- Al4CO4 (#36), strained +4.5% in shear between [010] and [100]: DFT (LDA) electron band mass 0.39 m0
- Au2GeSe3 (#36), biaxial ε∥ = -1.5%, (100) plane: r2SCAN+D3(BJ) electron band mass 0.35 m0
- gamma-GaSe: rev-vdW-DF2 electron band mass 0.10 m0 [experiment: GaSe (phase not stated): electron mass = 0.3 m_e (along c, direct-gap conduction band minimum)]
- WS3 (#60), 1 GPa: r2SCAN+D3(BJ) electron band mass 0.37 m0
- Mg6S5Se (#12): vdW-DF2 (remark: doubtful) electron band mass 0.33 m0
- C5N4 (#161): SCAN+rVV10 (remark: doubtful: the result may owe much to the strain of another method's geometry) electron band mass 2.90 m0
- C7H5IO2 (P21), at 4.5 GPa: rMGGAC (remark: doubtful) electron band mass 1.93 m0
- CuNCO (#8), under uniaxial strain of +2.4% in the [010] direction: DFT (LDA) electron band mass 1.61 m0
- Be4CsAs3 (#123), +3% [001] uniaxial strain, lateral dimensions fixed: mBEEF (remark: doubtful) electron band mass 0.40 m0
- Mo3WSe8 (#187), -3% biaxial strain in (0001), no Poisson relaxation: DFT-r2SCAN electron band mass 0.44 m0
- BeCd3SeTe3 (Amm2): DFT-HSE06 electron band mass 0.13 m0
- WMoZrO8 (#8), 3 GPa: MGGAC (remark: doubtful) electron band mass 1.20 m0
- C6H16O4P2 (#2), 4 GPa: rVV10 electron band mass 0.99 m0
- YSc2InN4 (P2/m): WC electron band mass 0.27 m0
- K2NiF4-type Ca2SiO4, 8 GPa: DFT-HSE06 electron band mass 0.58 m0
- CdTl2MgF6 (#123), 6 GPa: DFT-r2SCAN electron band mass 0.45 m0
- K2CaSe2 (#164), biaxial ε∥ = +0.8%, (10-10) plane: DFT (LDA) electron band mass 0.24 m0
- BiRb2CsO4 (#121): optB88-vdW electron band mass 0.65 m0
- Hg2Ag3CuSi2S8 (#1), 1 GPa: BEEF-vdW electron band mass 0.18 m0
- RbB3S5 (#1), lattice fixed to that of KB3S5: DFT-PBEsol electron band mass 0.97 m0
- Ag4Y4Se3STe4 (#6): r2SCAN+D3(BJ)-ATM (remark: doubtful) electron band mass 0.59 m0
- C8H8BrNSe2 (#4): HISS electron band mass 2.33 m0
- AuAgRb2Cs2P2 (#5), strained +3.6% in shear between [010] and [100]: DFT-PBEsol (remark: doubtful) electron band mass 0.43 m0
- C31H19N3 (#9), 1.5 GPa: rVV10 electron band mass 4.80 m0